Calculated properties

LaPd2Al4Si (P4/nmm), Cu substituting for Si, 1 in 4; OFR2 (remark: doubtful: it includes the strain energy of another functional's geometry); substitution energy 1.2 eV